DFT-PBEsol gives Pb₂CdSnTe₄ (R3m) a volume of 31 Å³ per atom.

HSE06+BSE gives scandium tantalate (ScTaO₄) (C2/c) a binding energy of the lowest direct exciton of 0.497 eV, an energy of the lowest bright exciton of 5.197 eV and a refractive index at 589 nm with excitons of 2.298.

DFT-HSE06 predicts that Ag2HgSiTe4 (I-42m) has a formation energy of -0.2 eV per atom.

DFT-HSE06 gives ScAl₃O₆ (P6̄m2) a formation energy of -3.0 eV per atom.